Computed values

H interstitial defect in amorphous InGaZnO4, cooling rate = 270 K/ps, sample #7, 168 atoms by DD-PBE0 (remark: a learned potential made the glass; not checked against measurements) => charge transition level ε(+1/-1) below the CBM using the lowest-energy site of each charge state (-1 state restricted to the hydride) -0.48 eV, E_C − ε(+1/-1) with each charge state at its lowest-energy site -0.33 eV